Calculated properties

Interstitial C in GaAlSb2 (space group P-4m2) (an ordered alloy) was studied in r2SCAN+rVV10, where its shortest C–Al bond length, q = 0 equals 1.93 Å, its shortest C–Ga bond length, q = -1 equals 2.00 Å and its shortest C–Ga bond length, q = -2 equals 1.97 Å.